Simulation summary

* HfN in P63/mmc: DFT-LDA density of states within about 0.2 eV of the Fermi level 0.251 states/eV per atom
* ordered Ge₀.₅Si₀.₅O₂ in Cc, no. 9, +2% equibiaxial strain in (100): revTPSS volume 16.2 Å³/atom
* AuBiSe₂ in P3m1, no. 156: r²SCAN (remark: doubtful: it includes the strain energy of another functional's geometry) formation energy -0.01 eV/atom
* PdCo₃GeSi₃ in R3, no. 146, -1% equibiaxial strain in (0001): GGA-PBEsol density of states within about 0.2 eV of the Fermi level 0.443 states/eV per atom
* YSc₅In₂N₈ in R3m, no. 160, +1.5% uniaxial strain parallel to [112̄0]: r²SCAN calculated band gap 1.00 eV
* ordered CsBaCl₁.₅Br₁.₅ in P4̄m2, no. 115: MACE-MPA-0 (machine-learned potential) (remark: without LO-TO splitting) highest zone-center phonon frequency 211 cm-1
* WMoS4, sheet: GGA-PBEsol formation energy -0.95 eV/atom
* Na₂Zn₂CS in P4mm, no. 99, at the lattice parameters of Na₂Mn₂CS: GGA-PBEsol mean distance to the nearest neighbour 2.358 Å, mean distance from the Zn site to its 2 nearest neighbours 2.017 Å
* K3ClI2 in P-3m1, -2.4% biaxial strain in the (11-20) plane: MACE-MPA-0 (machine-learned potential) energy relative to the unstrained cell 3.427 meV/atom, mean in-plane stress, positive in tension -0.571 GPa
* L12 Ni₃Mn: GGA-PBE elastic constant C44 133.6 GPa, largest spin moment on one atom 3.158 μB; vs measured: ordered moment 3.15 μB (for Mn, atomically ordered alloy, approximate value)
* ordered Ba₀.₅Sr₀.₅TiO₃ in Cm, no. 8: MACE-MPA-0 (machine-learned potential) volume 12.9 Å³/atom
* tetragonal PbTiO₃: GGA-PBEsol lowest optical phonon at the zone centre (negative if imaginary) 89.14 cm⁻¹
* ordered Zr₀.₇₅Ti₀.₂₅N in P4/mmm, no. 123, +1.5% equibiaxial strain in (001): PET-MAD-S 1.6 (machine-learned potential) volume 11.9 Å³/atom
* Cd₂AsCl in P3m1, no. 156, under 4.5 GPa: GGA-PBE calculated band gap 0.00 eV
* α′-CoFe: r²SCAN+rVV10 (remark: doubtful: it includes the strain energy of another functional's geometry) energy relative to the Cmmm structure -160.2 meV/atom
* MgF₂ in Imma, no. 74, initial symmetry C2/m: GGA-PBEsol (remark: doubtful: it includes the strain energy of another functional's geometry) energy relative to the rutile structure 126.2 meV/atom